Simulation summary

Q: What does r2SCAN give for the (10-10) surface of Sc2ZnN (space group P63/mmc)?
A: The WF is 2.68 eV.

Q: What does r2SCAN give for Bi2SiO5 (space group Cmc21)?
A: The volume per atom is 14.0 Å3/atom.